Computed values

K₂NiO₂, (110) slab, approximately 11 Å thick, with Co on the outermost Ni sites by N12-SX -> ionization energy 4.85 eV
SnZn2Sb2 (I4cm), (100) surface, 16.6 Å film by DFT-HSE06 -> DOS within ~0.2 eV of EF 0.184 states/eV per atom
PdAu₂Sn₄ (C2/m), (110) face, 3.9 Å slab by DFT-r2SCAN (remark: doubtful) -> DOS within ~0.2 eV of EF 0.503 states/eV per atom
InAu₃Sn (Pmmn) by MS1 -> DOS within ~0.2 eV of EF 0.403 states/eV per atom
Zr2CoPd3Ge3 (Amm2) by DFT-PBEsol -> DOS within ~0.4 eV of EF 0.628 states/eV per atom
Y₃CuAl₃Ge₂ (P-62m) by DFT-PBEsol -> lowest zone-centre optic mode frequency (negative when imaginary) 110.7 cm⁻¹
Sc₂Au₂Zn₃ (C2/m), (100) face, 4.4 Å slab by r2SCAN+rVV10 -> theoretical band gap 0.00 eV
Ir₈Ni (I4/mmm) by DFT (LDA) -> theoretical band gap 0.00 eV
TaSnS2Se2 (P-3m1), N substituting for S, 1 in 8 by OFR2 (remark: doubtful: it includes the strain energy of another functional's geometry) -> ΔE_sub 2.08 eV
Zr2Pt2GaBi (I-42d), (110) surface, 11.2 Å film by HSEsol+SOC (remark: doubtful: the gap is so narrow that the bands may be crossed or inverted) -> theoretical band gap 0.11 eV
IrPTe (P2₁3), (001) face, 6.0 Å slab by DFT-r2SCAN -> ionization energy 5.04 eV
KFeO₃ (R-3m) by SCAN+rVV10 -> theoretical band gap 0.00 eV
Ag₄CuAl₃ (P2/m), (110) face, 7.4 Å slab by N12 -> DOS within ~0.2 eV of EF 0.344 states/eV per atom
Ti₄CuAl (P4/mmm), neutral Ti-on-Cu antisite, 24-atom supercell, referenced to the pure elements by DFT-r2SCAN -> defect formation enthalpy ΔHf 1.16 eV
Ag₃VS₃Se (R3m), Pb at the Ag position, 1-in-12 replacement by DFT-HSE06 -> ΔE_sub -0.42 eV
Pt3Si (C2/m), (110) surface, 9.1 Å film by DFT-HSE06 -> theoretical band gap 0.00 eV